Simulation summary

formula & system & functional & remark & ground-state Bader charge of Zr [e] & Bader charge difference Δq of Zr (defective minus pristine crystal) [e] \\
\hline
monoclinic zirconium dioxide & oxygen divacancy, charge 0, on the O site with 4 Zr at 2.15 to 2.27 Å, atom: Zr with 5 O at 2.04 to 2.22 Å, 2.2 Å from the defect & r2SCAN & the vacancy's electrons may be shared out unevenly & 1.90 & -0.76 \\